DFT results

Compound & Space group & Method & Result \\
\hline
GeOSe & P-4, No. 81 & r2SCAN + SOC & spin splitting ΔE_VB 0.00 meV; valence-band linear Rashba/Dresselhaus spin-splitting coefficient 0.08 eV Å; energy separation of the spin-split conduction bands 0.00 meV \\
LaH(CN2) & P2_1/m, No. 11 & r2SCAN + SOC & spin splitting ΔE_VB 0.00 meV; valence-band linear Rashba/Dresselhaus spin-splitting coefficient 0.00 eV Å; energy separation of the spin-split conduction bands 0.00 meV; spin-splitting parameter α of the conduction band 0.00 eV Å \\